First-principles data

Task: estimate the r2SCAN+rVV10 result for K2NaPO4 in I-42m.
Answer: calculated density 2.57 g cm⁻³, E_hull (compound itself excluded from the hull) 130 meV/atom and energy of cohesion 4.54 eV per atom

Task: estimate the HSE06+D3 result for AsMgScSe in P4/mmm, no. 123.
Answer: calculated density 4.74 g cm⁻³ and E_hull (compound itself excluded from the hull) 67 meV/atom

Task: estimate the r²SCAN result for ClSbSn2 in R-3m, no. 166.
Answer: calculated density 5.44 g cm⁻³, E_hull (compound itself excluded from the hull) 132 meV/atom, energy of cohesion 2.90 eV per atom and N(E_F) 0.02 per eV per atom

Task: estimate the r2SCAN+D4 result for WO2Br2 in Cc.
Answer: calculated density 5.56 g cm⁻³ and E_hull (compound itself excluded from the hull) -32 meV/atom